DFT results

RuO(CH3)F3/Ru(0001)
functional: rev-vdW-DF2
shortest bond from adsorbate Ru to surface Ru: 2.43 angstrom
shortest interfacial C–Ru bond, adsorbate C to surface Ru: 2.32 angstrom
shortest interfacial H–Ru bond, adsorbate H to surface Ru: 1.84 angstrom
shortest interfacial F–Ru bond, adsorbate F to surface Ru: 2.04 angstrom
shortest interfacial O–Ru bond, adsorbate O to surface Ru: 2.02 angstrom
internal Ru-C bond length of the adsorbate: 2.03 angstrom